{"formula": "monoclinic ZnCo₄O₈", "sg": "No. 12", "xc": "r2SCAN+U", "b-axis electron effective mass [m_e]": 3.8, "effective mass of conduction electrons along a direction inclined 16° to the reciprocal lattice vector a* [m_e]": 8.0, "electron effective mass along a direction 16° from [001] [m_e]": 14}
{"formula": "Pb3Ho2Sn3S12", "sg": "Pmc21", "xc": "r2SCAN", "effective electron mass in the a direction [m_e]": 0.37, "electron effective mass along the c axis [m_e]": 0.40, "b-axis electron effective mass [m_e]": 0.87}
{"formula": "Nd2As4O9", "sg": "P-1", "xc": "r2SCAN", "electron effective mass along a direction 27° from [111̄] [m_e]": 1.4, "electron effective mass along a direction 14° from [111] [m_e]": 1.9, "electron effective mass along a direction 18° from [11̄0] [m_e]": 4.6}
{"formula": "rhombohedral AgNO₃ (silver(I) nitrate)", "sg": "No. 167", "xc": "r2SCAN", "in-plane (ab) electron effective mass [m_e]": 1.8, "electron effective mass along the c axis [m_e]": 13}
{"formula": "monoclinic C₇H₃Br₂N", "sg": "No. 12", "xc": "r2SCAN+rVV10", "electron effective mass along the c axis [m_e]": 3.3, "me* (⊥ bc) [m_e]": 26, "b-axis electron effective mass [m_e]": 39}
{"formula": "hexagonal LaYH₂I₄", "sg": "No. 187", "xc": "r2SCAN+rVV10", "in-plane (ab) electron effective mass [m_e]": 1.8, "electron effective mass along the c axis [m_e]": 3.8}
{"formula": "monoclinic ordered Rb₀.₅K₁.₅AgAs", "sg": "No. 6", "xc": "r2SCAN+rVV10", "b-axis electron effective mass [m_e]": 0.21, "electron effective mass along a direction 9° from [101̄] [m_e]": 0.63, "electron effective mass along a direction 7° from [101] [m_e]": 0.98}
{"formula": "tetragonal Na₂GeTeS₄", "sg": "No. 82", "xc": "r2SCAN", "in-plane (ab) electron effective mass [m_e]": 0.96, "electron effective mass along the c axis [m_e]": 4.5}
{"formula": "Gd6CoCl10", "sg": "P-1", "xc": "r2SCAN+rVV10", "electron effective mass along a direction 18° from [001] [m_e]": 37}
{"formula": "LiCaGaF6", "sg": "P-31c", "xc": "r2SCAN", "in-plane (ab) electron effective mass [m_e]": 0.63, "electron effective mass along the c axis [m_e]": 0.62}
{"formula": "orthorhombic Ba₂MgSbAs", "sg": "No. 36", "xc": "r2SCAN+rVV10", "effective electron mass in the a direction [m_e]": 0.21, "electron effective mass along the c axis [m_e]": 0.66, "b-axis electron effective mass [m_e]": 0.85}
{"formula": "BaTi4O6", "sg": "Pmm2", "xc": "r2SCAN+U", "b-axis electron effective mass [m_e]": 1.0, "electron effective mass along the c axis [m_e]": 1.7, "effective electron mass in the a direction [m_e]": 2.0}
{"formula": "triclinic C₁₀H₁₄MnN₈O₂", "sg": "No. 2", "xc": "r2SCAN+rVV10", "electron effective mass at 13° from the normal to the ac plane [m_e]": 27, "effective mass of conduction electrons along a direction inclined 11° to the reciprocal lattice vector a* [m_e]": 37}
{"formula": "trigonal SrPuRuO₆", "sg": "No. 163", "xc": "r2SCAN", "in-plane (ab) electron effective mass [m_e]": 8.1}
{"formula": "trigonal Na₂Hf(PO₄)₂", "sg": "No. 147", "xc": "r2SCAN", "in-plane (ab) electron effective mass [m_e]": 2.5, "electron effective mass along the c axis [m_e]": 3.3}
{"formula": "monoclinic C₁₀H₁₇NO₆", "sg": "No. 4", "xc": "r2SCAN+rVV10", "electron effective mass along a direction 14° from [101] [m_e]": 34, "b-axis electron effective mass [m_e]": 36}